a free-standing (110) film of 6 cation layers cut from tetragonal (P42/nmc) ZrO2, indexed on a 3.6 × 3.6 × 5.2 Å cell, with 4 H2O taken up on each face per 26 Å² cell / r2SCAN+rVV10 (remark: not checked against measurements) / E_form from bulk monoclinic P21/c and free molecular H2O at 0 K: -254.2 meV per cation / relative energy of the parent bulk polymorph, referenced to bulk monoclinic P21/c: 60.9 meV per cation
free-standing (010) slab of antipolar orthorhombic (Pbca) Hf0.5Zr0.5O2 with 6 cation layers, indexed on a 10.0 × 5.2 × 5.1 Å cell, Hf and Zr in alternate planes, with 5 H2O taken up on each face per 51 Å² cell / PBEsol on r2SCAN+rVV10 geometries (remark: not checked against measurements) / E_form from bulk monoclinic P21/c and free molecular H2O at 0 K: -40.2 meV per cation / relative energy of the parent bulk polymorph, referenced to bulk monoclinic P21/c: 40.9 meV per cation
unsupported 8-cation-layer HfO2 (110) slab cleaved from the monoclinic P21/c phase, with 5 H2O taken up on each face per 38 Å² cell / one-shot HSE06 on r2SCAN+rVV10 orbitals and geometries (remark: not checked against measurements) / E_form from bulk monoclinic P21/c and free molecular H2O at 0 K: -187.6 meV per cation